Calculated properties

anatase TiO2(101) without adsorbates, ligand transfer O* + SOCl2 → O-SOCl* + Cl*, which hands Cl to a top Ti atom (originally bonded to 5 O), cell area 1.55 nm² / r²SCAN+rVV10 / d_Cl-Ti (new bond, product) 2.24 Å / d_S-O (new bond, product) 1.54 Å